LuTi2S4I [P4/mmm] by SevenNet-l3i5 (machine-learned potential) => ΔE_f -1.32 eV atom⁻¹
Pb5C3Ge2 [P3m1], at 1.5 GPa by PBEsol => volume 22.1 Å3/atom
Cu2S2Tl [I4/mmm] by PBE => ΔE_f -0.26 eV atom⁻¹
K3O2Pt [P42/mnm] by PBE => volume 23.4 Å3/atom
As2Mg4O9 [P-3c1], (0001) plane strained biaxially by -2.4% by PBE => a-axis length 4.946 Å, cell parameter along the c axis 13.87 Å, crystal density 4.421 g cm⁻³, mean nearest-neighbor separation 1.883 Å, minimum first-shell distance around Mg 1.997 Å, longest Mg bond length in the first coordination shell 2.195 Å
AlAsInP [P3m1] by GFN1-xTB (tight binding) (remark: without LO-TO splitting) => ω_max(Γ) 385 cm^-1
InSbSeTe2, nanosheet, keeping the BiSbSeTe2 lattice by PBE (remark: doubtful) => IP 5.45 eV
CdZnSi2O6 [R3], +4.5% biaxial strain in the (0001) plane, other dimensions held by PBEsol => elastic strain energy 55.42 meV atom⁻¹, mean biaxial stress (tension positive) 18.74 GPa